Calculated properties

With r2SCAN meta-GGA, we obtain for PdPtCuSb in F-43m a density of electronic states at εF of 0.40 per eV per atom.
Calculations on rhombohedral CuPd3Sr2 in R-3m with r2SCAN meta-GGA yield a density of electronic states at εF of 0.38 per eV per atom.
With r2SCAN meta-GGA, we obtain for orthorhombic Mo6TaV5 in Immm a density of electronic states at εF of 0.64 per eV per atom.
Calculations on orthorhombic Hf2Mn in Cmcm with r2SCAN meta-GGA yield a density of electronic states at εF of 0.61 per eV per atom.
Calculations on monoclinic Au8GaSi2 in C2/m with r2SCAN meta-GGA yield a density of electronic states at εF of 0.25 per eV per atom.
Calculations on hexagonal CoZn2Zr6 in P-62m with r2SCAN meta-GGA yield a density of electronic states at εF of 1.09 per eV per atom.
With r2SCAN meta-GGA, we obtain for tetragonal AgIn14Mg in P4/mmm a density of electronic states at εF of 0.35 per eV per atom.
Calculations on orthorhombic GaRh2Zn5 in Pbam with r2SCAN meta-GGA yield a density of electronic states at εF of 0.37 per eV per atom.
With r2SCAN meta-GGA, we obtain for Mg4In7Bi in C2/m a density of electronic states at εF of 0.37 per eV per atom.
Calculations on orthorhombic Ba2BiPd2 in Immm with r²SCAN+rVV10 yield a density of electronic states at εF of 0.46 per eV per atom.
Calculations on L12 Ir3Nb with r2SCAN meta-GGA yield a density of electronic states at εF of 0.31 per eV per atom.
Calculations on Ir2MoGa in P4/mmm with r2SCAN meta-GGA yield a density of electronic states at εF of 0.35 per eV per atom.
With r2SCAN meta-GGA, we obtain for hexagonal NPtV2 in P6_3/mmc a density of electronic states at εF of 0.64 per eV per atom.
With r²SCAN+U, we obtain for trigonal AsCrO6Rh in P-31c a density of electronic states at εF of 0.39 per eV per atom.
Calculations on Sr4Mg3Zn2 in C2/m with r2SCAN meta-GGA yield a density of electronic states at εF of 0.71 per eV per atom.
With r2SCAN meta-GGA, we obtain for rhombohedral GdHfN2 in R-3m a density of electronic states at εF of 0.24 per eV per atom.
With r2SCAN meta-GGA, we obtain for Nb6RhZn in I4/mmm a density of electronic states at εF of 0.72 per eV per atom.
Calculations on monoclinic Au4Ba3Mg2 in C2/m with r2SCAN meta-GGA yield a density of electronic states at εF of 0.68 per eV per atom.
Calculations on tetragonal O6OsRa2Sr in I4/m with r2SCAN meta-GGA yield a density of electronic states at εF of 0.55 per eV per atom.
Calculations on tetragonal AgGa3Pd4Sr2 in P-4m2 with r2SCAN meta-GGA yield a density of electronic states at εF of 0.47 per eV per atom.
With r²SCAN+rVV10, we obtain for SrIn2SnBi2 in Pmc21 a density of electronic states at εF of 0.28 per eV per atom.
Calculations on Mg2Cu4Zn3 in C2/m with r2SCAN meta-GGA yield a density of electronic states at εF of 0.25 per eV per atom.
Calculations on YNi2Al in Pmmn with r2SCAN meta-GGA yield a density of electronic states at εF of 0.61 per eV per atom.
Calculations on monoclinic Mo3Si4Tb2 in P2_1/c with r2SCAN meta-GGA yield a density of electronic states at εF of 0.34 per eV per atom.
Calculations on orthorhombic AlMn5Rh6 in Immm with r2SCAN meta-GGA yield a density of electronic states at εF of 0.47 per eV per atom.
With r2SCAN meta-GGA, we obtain for Mn2CuAl in P4mm a density of electronic states at εF of 0.41 per eV per atom.
Calculations on VSe2 in P21/m with r²SCAN+rVV10 yield a density of electronic states at εF of 0.28 per eV per atom.
Calculations on orthorhombic Cr5Ir6Mn in Immm with r2SCAN meta-GGA yield a density of electronic states at εF of 1.14 per eV per atom.
With r2SCAN meta-GGA, we obtain for hexagonal InN2SbSc4 in P-6m2 a density of electronic states at εF of 0.48 per eV per atom.
With r2SCAN meta-GGA, we obtain for hexagonal AsC2SbTi4 in P-6m2 a density of electronic states at εF of 0.55 per eV per atom.
Calculations on SrPt2Ga2 in I4/mmm with r2SCAN meta-GGA yield a density of electronic states at εF of 0.47 per eV per atom.
Calculations on hexagonal GaRuSc in P-62m with r2SCAN meta-GGA yield a density of electronic states at εF of 0.49 per eV per atom.